Compound & Symmetry & System & Functional & Remark & Surface energy γ [J/m^2] \\
\hline
orthorhombic TiNiSi (001) surface & - & film thickness 13.9 Å & DFT-PBEsol & - & 2.94 \\
tetragonal Fe$_{2}$CoNi (100) surface & I-4m2, #119 & film thickness 6.9 Å & DFT-PBEsol & - & 2.78 \\
β-zirconium monosilicide (110) surface & Cmcm, #63 & film thickness 14.0 Å & WC & doubtful: it includes the strain energy of another functional's geometry & 2.61 \\
monoclinic GeSi$_{2}$N$_{4}$ (010) surface & P2$_{1}$/m, #11 & film thickness 4.4 Å & revPBE & doubtful: it includes the strain energy of another functional's geometry & 2.32 \\